Relaxed structures from a DFT study of S substituting for Si at the coincidence interface of tetragonal MoSi2(110) with Ru(0001)

They can include metastable forms and reference structures, such as a clean host or a free molecule. Learned potentials proposed many of the starting structures, and made any amorphous part.

A slab (Mo42Ru76SSi83), relaxed in r2SCAN with the first 40 atoms held:
202
Lattice="11.2827 3.9183 0 2.2264 11.755 0 0 0 32.8" pbc="T T F"
Ru 11.174 4.045 12.641
Ru 4.517 6.763 12.632
Ru 7.718 11.385 12.621
Ru 8.414 4.146 12.697
Ru 5.794 4.339 12.726
Ru 3.049 4.601 12.699
Ru 10.044 6.391 12.733
Ru 10.327 11.201 12.713
Ru 9.198 13.716 12.724
Ru 4.152 2.087 12.823
Ru 1.459 2.294 12.751
Ru 1.868 7.049 12.75
Ru 11.603 8.72 12.773
Ru 8.821 8.961 12.766
Ru 7.291 6.722 12.864
Ru 6.128 9.218 12.923
Ru 3.401 9.275 12.852
Ru 4.854 11.588 12.882
Ru 11.992 13.379 12.906
Si 9.343 4.796 14.847
Si 4.746 4.825 14.857
Si 2.537 6.048 14.893
Si 11.501 6.079 14.883
Si 4.74 10 14.894
Si 9.266 10.03 14.899
Si 9.257 12.56 14.854
Si 2.491 0.957 14.975
Mo 2.497 3.477 15.039
Mo 4.809 7.426 15.013
Si 2.464 8.647 14.961
Si 7.117 8.63 14.982
Mo 2.495 11.251 15.018
Mo 6.958 11.342 15.02
Mo 11.532 11.267 15.026
Si 4.84 2.19 15.078
Mo 7.038 3.479 15.077
Si 7.064 5.976 15.079
Mo 9.29 7.379 15.06
Si 11.446 14.008 15.076
Si 11.501 8.676 15.174
S 9.182 13.655 4.922
Ru 5.529 2.872 6.434
Ru 10.729 14.403 6.441
Ru 1.371 0.744 6.514
Ru 2.919 2.988 6.499
Ru 9.899 4.859 6.517
Ru 7.194 5.129 6.517
Ru 4.45 5.257 6.512
Ru 1.699 5.472 6.508
Ru 11.454 7.131 6.508
Ru 8.727 7.325 6.513
Ru 5.973 7.528 6.513
Ru 3.251 7.771 6.514
Ru 10.261 9.616 6.505
Ru 7.525 9.816 6.509
Ru 4.812 10.009 6.501
Ru 2.055 10.219 6.506
Ru 11.852 11.838 6.513
Ru 9.059 11.953 6.458
Ru 6.274 12.259 6.516
Ru 4.217 2.101 8.535
Ru 1.475 2.314 8.543
Ru 11.231 3.956 8.539
Ru 8.472 4.16 8.541
Ru 5.77 4.363 8.532
Ru 3.003 4.573 8.528
Ru 10.031 6.46 8.534
Ru 4.563 6.864 8.538
Ru 1.834 7.055 8.544
Ru 11.566 8.706 8.53
Ru 8.835 8.912 8.544
Ru 6.089 9.116 8.544
Ru 3.374 9.34 8.537
Ru 10.39 11.175 8.526
Ru 7.627 11.385 8.533
Ru 4.898 11.583 8.54
Ru 11.925 13.453 8.54
Ru 7.293 6.668 8.55
Ru 9.179 13.678 8.556
Ru 2.904 2.998 10.626
Ru 9.893 4.868 10.575
Ru 4.451 5.238 10.566
Ru 3.258 7.769 10.643
Ru 7.505 9.791 10.644
Ru 11.801 11.871 10.65
Ru 9.085 12.093 10.57
Ru 1.38 0.716 10.65
Ru 5.614 2.779 10.664
Ru 7.179 5.115 10.678
Ru 1.715 5.489 10.667
Ru 11.46 7.13 10.671
Ru 8.718 7.343 10.651
Ru 5.99 7.554 10.675
Ru 10.255 9.595 10.67
Ru 4.788 10.018 10.661
Ru 2.059 10.215 10.672
Ru 6.318 12.281 10.681
Ru 10.638 14.309 10.663
Si 3.642 4.119 17.244
Si 3.655 6.743 17.221
Mo 3.636 9.336 17.248
Si 5.879 10.652 17.227
Si 10.405 10.653 17.245
Si 3.61 11.944 17.232
Si 12.65 11.948 17.248
Si 8.121 11.954 17.228
Mo 3.638 1.512 17.256
Si 1.382 2.814 17.253
Si 5.926 2.825 17.282
Si 8.167 4.115 17.25
Mo 1.394 5.43 17.264
Mo 5.893 5.431 17.268
Mo 10.423 5.417 17.27
Si 8.167 6.732 17.268
Si 5.894 8.04 17.25
Si 10.381 8.024 17.301
Mo 8.138 9.357 17.254
Mo 10.393 13.242 17.261
Si 12.667 14.564 17.26
Si 4.765 2.152 19.517
Mo 2.517 3.466 19.518
Mo 7.038 3.462 19.521
Si 4.782 4.78 19.525
Si 9.301 4.774 19.517
Si 2.508 6.076 19.529
Si 7.014 6.071 19.52
Si 11.533 6.066 19.512
Mo 4.765 7.383 19.518
Mo 9.278 7.386 19.526
Si 2.518 8.692 19.512
Si 7.026 8.7 19.514
Si 11.552 8.697 19.522
Si 4.748 9.987 19.511
Si 9.259 9.992 19.522
Mo 2.496 11.298 19.517
Mo 7.01 11.303 19.516
Mo 11.529 11.299 19.521
Si 4.758 12.61 19.518
Si 9.275 12.609 19.521
Si 11.511 13.901 19.512
Mo 3.65 1.507 21.773
Si 1.395 2.815 21.777
Si 5.917 2.814 21.781
Si 3.638 4.116 21.779
Si 8.156 4.113 21.784
Mo 1.377 5.422 21.771
Mo 5.907 5.414 21.774
Mo 10.418 5.419 21.769
Si 3.649 6.737 21.805
Si 8.155 6.73 21.795
Si 5.882 8.029 21.777
Si 10.399 8.03 21.782
Mo 3.628 9.348 21.772
Mo 8.139 9.337 21.784
Si 5.889 10.649 21.788
Si 10.406 10.649 21.786
Si 3.619 11.943 21.781
Si 8.13 11.948 21.781
Si 12.65 11.948 21.781
Mo 10.395 13.257 21.776
Si 12.659 14.566 21.778
Mo 2.514 3.467 24.015
Mo 7.041 3.463 24.023
Mo 4.732 7.362 23.979
Mo 9.295 7.365 24.018
Mo 2.505 11.292 24.017
Mo 7.011 11.322 24.02
Mo 11.515 11.296 24.025
Si 4.769 2.162 24.055
Si 4.794 4.79 24.069
Si 9.309 4.768 24.057
Si 2.487 6.068 24.061
Si 7 6.097 24.096
Si 11.535 6.061 24.05
Si 2.528 8.692 24.068
Si 7.011 8.682 24.093
Si 11.538 8.692 24.055
Si 4.768 9.956 24.092
Si 9.235 9.973 24.073
Si 4.768 12.618 24.058
Si 9.279 12.615 24.069
Si 11.514 13.896 24.064
Mo 3.661 1.554 26.209
Mo 1.349 5.426 26.206
Mo 10.451 5.38 26.206
Mo 5.924 5.458 26.242
Mo 3.68 9.336 26.237
Mo 8.101 9.311 26.227
Mo 10.4 13.251 26.223
Si 1.413 2.833 26.272
Si 5.933 2.899 26.282
Si 3.602 4.147 26.278
Si 8.167 4.101 26.28
Si 3.654 6.743 26.263
Si 8.224 6.702 26.321
Si 10.371 7.986 26.295
Si 10.363 10.621 26.274
Si 5.909 10.721 26.327
Si 3.639 11.944 26.272
Si 8.1 11.946 26.291
Si 12.641 11.924 26.277
Si 12.742 14.532 26.276
